Computed values

NaHf3TaC3Se2 in R3m; r2SCAN; net magnetic moment μ: 0.00 Bohr magnetons per atom
MgTiMoO6 in P3; r2SCAN; net magnetic moment μ: 0.00 Bohr magnetons per atom
potassium tetrabromogallate (KGaBr4) in R3c; r2SCAN+rVV10; net magnetic moment μ: 0.00 Bohr magnetons per atom
Lu6FeV5O24 in I-4m2; r2SCAN+U (remark: the magnetic order is undecided); net magnetic moment μ: 0.08 Bohr magnetons per atom
Co2NiIr in Cmcm; r2SCAN; net magnetic moment μ: 1.39 Bohr magnetons per atom
SrTe2O7 in P212121; r2SCAN; net magnetic moment μ: 0.00 Bohr magnetons per atom
Mg24Zn4CrV3O32 in P4/mmm; r2SCAN+U (remark: the magnetic order is undecided); net magnetic moment μ: 0.02 Bohr magnetons per atom
CsPd2AlGe in P4/nmm; PBEsol; net magnetic moment μ: 0.00 Bohr magnetons per atom
SrNiP2O7 in P21/c; r2SCAN+U (remark: the magnetic order is undecided); net magnetic moment μ: 0.00 Bohr magnetons per atom
ZnBe2S3 in Fdd2; HSE06; net magnetic moment μ: 0.00 Bohr magnetons per atom
AuAsTeO6 in C2; r2SCAN; net magnetic moment μ: 0.00 Bohr magnetons per atom
Cs3HfMo2(SO4)6 in P3; r2SCAN+U (remark: the magnetic order is undecided); net magnetic moment μ: 0.14 Bohr magnetons per atom
BaZn2O3 in Immm; r2SCAN; net magnetic moment μ: 0.00 Bohr magnetons per atom
TiCuH in P4/nmm; r2SCAN+rVV10; net magnetic moment μ: 0.00 Bohr magnetons per atom
Th2ZrN4 in Pbam; r2SCAN; net magnetic moment μ: 0.00 Bohr magnetons per atom
Cu3TaSe2S2 in F-43m; r2SCAN; net magnetic moment μ: 0.00 Bohr magnetons per atom
Ba8S7 in Fm-3m; HSE06; net magnetic moment μ: 0.00 Bohr magnetons per atom
KPtVS4 in P42/mnm; r2SCAN+rVV10; net magnetic moment μ: 0.00 Bohr magnetons per atom
Cu8As3Se in Pmma; r2SCAN; net magnetic moment μ: 0.00 Bohr magnetons per atom
lithium metavanadate (LiVO3) in P21/c; r2SCANh; net magnetic moment μ: 0.00 Bohr magnetons per atom
ZnO in Pm-3n; PBEsol; net magnetic moment μ: 0.00 Bohr magnetons per atom; vs expt.: ZnO (P63mc): saturation moment per atom 0.0045 μB (298 K, defect-induced, 480 nm sputtered oxygen-tuned film; thicker films diamagnetic, SQUID magnetometry)
ZrPdHg in Pnma; r2SCAN; net magnetic moment μ: 0.00 Bohr magnetons per atom
Zn3Sn2Ge5P6 in I-43m; r2SCAN; net magnetic moment μ: 0.00 Bohr magnetons per atom
magnesium silicon arsenide (MgSiAs2) in Pna21; r2SCAN; net magnetic moment μ: 0.00 Bohr magnetons per atom